Cd<sub>8</sub>Pt (space group #139)
functional: HSE06
average DOS within approximately ±0.2 eV of the Fermi level: 0.300 states/eV per atom

C<sub>6</sub>H<sub>15</sub>Cl<sub>3</sub>CuN<sub>2</sub>O (space group #33), P = 0.5 GPa
functional: CHGNet 0.3.0+D3(BJ) (machine-learned potential)
remark: without LO-TO splitting
top zone-centre optical mode: 3253 cm-1

Ga4AlAs5 (space group I-4)
functional: r2SCAN
m<sub>e</sub>*: 0.07 m0

AlN (space group F-43m), at 6 GPa
functional: LDA
remark: doubtful
direction-averaged hole mass m<sub>h</sub> (harmonic mean): 0.705 m0

YMg<sub>4</sub>La<sub>3</sub> (space group #123), in the unit cell of Sr<sub>3</sub>Mg<sub>4</sub>Y
functional: r2SCAN
elastic tensor component C<sub>33</sub>: 31.42 GPa
elastic tensor component C<sub>44</sub>: 26.16 GPa
Hill-averaged Poisson ratio: 0.228

PbZr<sub>3</sub>C (space group #63)
functional: r2SCAN
average DOS within approximately ±0.2 eV of the Fermi level: 0.459 states/eV per atom

AuPF6 (space group F-43m)
functional: PBEsol
relative total energy (Fm-3m phase taken as zero): -20.54 meV atom⁻¹

Zr3Ni3Ge2Si (space group P-62m)
functional: PBEsol+DMFT
largest screened d-shell local moment in the paramagnetic phase: 0.079 μB
max. instantaneous d moment: 1.026 μB
quasiparticle mass renormalization: 1.201

EuAuBi (space group P63/mmc), on the lattice of EuCuBi
functional: r2SCAN
net magnetic moment μ: 2.34 μ_B/atom

Fe3NiSi4 (space group R3)
functional: GAM
mean atomic volume: 10.5 Å^3/atom

C<sub>6</sub>F<sub>4</sub>I<sub>2</sub> (space group #14), biaxially strained by +1% in the (001) plane
functional: DD-r2SCANH
computed minimum vertical band gap: 5.605 eV

HgCu<sub>2</sub>SiS<sub>4</sub> (space group #121), P = 2 GPa
functional: HSE06
computed minimum vertical band gap: 1.748 eV
direction-averaged hole mass m<sub>h</sub> (harmonic mean): 0.500 m0

ZnAg<sub>2</sub>GeSe<sub>3</sub>Te (space group #38)
functional: PET-OMAD-S (machine-learned potential)
bulk modulus: 51 GPa

AlAsO<sub>4</sub> (space group #5)
functional: r2SCAN
total-energy difference E − E(ordered C2221): 180.8 meV atom⁻¹

CoRhMo<sub>2</sub> (space group #123)
functional: MACE-MPA-0 (machine-learned potential)
Hill shear modulus: 124.0 GPa
E<sub>Hill</sub>: 321.2 GPa
elastic tensor component C<sub>11</sub>: 465.1 GPa
elastic tensor component C<sub>12</sub>: 156.1 GPa
elastic tensor component C<sub>13</sub>: 181.4 GPa
elastic tensor component C<sub>33</sub>: 387.6 GPa

PbAl<sub>2</sub>SrO<sub>6</sub> (space group #155)
functional: SevenNet-l3i5 (machine-learned potential)
frequency of the lowest Γ-point optical mode (negative values denote imaginary frequencies): -139.6 cm-1

Nb<sub>2</sub>SrO<sub>6</sub> (space group #162)
functional: r2SCAN
remark: doubtful
m<sub>e</sub>*: 1.66 m0

Mg2Al (space group P21/m)
functional: LDA
computed bandgap energy: 0.00 eV

RuTi<sub>3</sub> (space group #223)
functional: PBEsol
remark: doubtful: the cell is unstable against strain in DFT
elastic tensor component C<sub>11</sub>: 154.6 GPa
elastic tensor component C<sub>12</sub>: 171.5 GPa
elastic tensor component C<sub>44</sub>: -257.4 GPa

Ni<sub>2</sub>RhIr<sub>7</sub> (space group #156), +3% strain along the [0001] axis, no transverse cell relaxation
functional: r2SCAN+SOC
remark: doubtful: the average over energy may be far from the value at the Fermi level itself, and can even change the other way
average DOS within approximately ±0.2 eV of the Fermi level: 1.396 states/eV per atom

Tl<sub>3</sub>SeO<sub>3</sub>F<sub>3</sub> (space group #160)
functional: r2SCAN
remark: doubtful
direction-averaged hole mass m<sub>h</sub> (harmonic mean): 2.259 m0

GeCl<sub>2</sub>F (space group #139)
functional: r2SCAN
mean atomic volume: 24.0 Å^3/atom

InAgSe<sub>2</sub> (space group #84), -1% [100] uniaxial strain
functional: HSE06
computed bandgap energy: 3.19 eV
experiment: unstrained InAgSe2 (chalcopyrite, I-42d): band gap 1.24 eV

Co3Pt4Cu5 (space group P3m1), +0.75% uniaxial strain along [11-20]
functional: HSE06
average DOS within approximately ±0.4 eV of the Fermi level: 0.337 states/eV per atom
spin polarisation near the Fermi level: -6.95 %
maximum spin magnetic moment on a single atom: 2.346 μB

CdMn3Se2Te2 (space group R3m), on the lattice of CdZn3Se2Te2
functional: HSE06
mean nearest-neighbor separation: 2.573 Å
avg. NN distance at the Mn site (4 neighbors): 2.609 Å

Ni<sub>5</sub>Pt<sub>6</sub>Pd (space group #71)
functional: PBEsol
mean atomic volume: 13.2 Å^3/atom

Ni<sub>5</sub>Co<sub>4</sub> (space group #139)
functional: SOGGA
net magnetic moment μ: 1.07 μ_B/atom

SnSe (space group #87), biaxially strained by -1.6% in the (001) plane
functional: PBEsol
direction-averaged hole mass m<sub>h</sub> (harmonic mean): 0.174 m0
ΔE vs. the undeformed cell: 1.673 meV atom⁻¹
mean in-plane stress σ<sub>∥</sub> (positive = tensile): -0.521 GPa
experiment: unstrained SnSe (orthorhombic, distorted NaCl, Pnma): hole mass 0.15 m_e

rhombohedral AlLaO<sub>3</sub> (space group #167), shear strain of +1.2% between the [1-100] and [11-20] directions
functional: PBEsol
computed minimum vertical band gap: 3.739 eV
experiment: unstrained AlLaO3 (perovskite, R-3c): band gap 5.6 eV

TlKI<sub>2</sub> (space group #166), P = 6 GPa
functional: r2SCAN
direction-averaged hole mass m<sub>h</sub> (harmonic mean): 0.582 m0

CdCaOS (space group #186)
functional: PBEsol
direction-averaged hole mass m<sub>h</sub> (harmonic mean): 0.499 m0
Hill shear modulus: 29.26 GPa
E<sub>Hill</sub>: 77.13 GPa
elastic tensor component C<sub>11</sub>: 112.8 GPa
elastic tensor component C<sub>12</sub>: 51.99 GPa

C<sub>8</sub>H<sub>8</sub>Br<sub>4</sub> (space group #14), P = 0.5 GPa
functional: r2SCAN+D3(BJ)
remark: without LO-TO splitting
top zone-centre optical mode: 3129 cm-1